| crystal | space group | case | method | remark | density of states N(E) averaged over approximately E_F ± 0.2 eV [states/eV per atom] |
|---|---|---|---|---|---|
| AgInSn | Amm2 | (010) surface, 8.7 Å film | PBE+D3 | doubtful | 0.338 |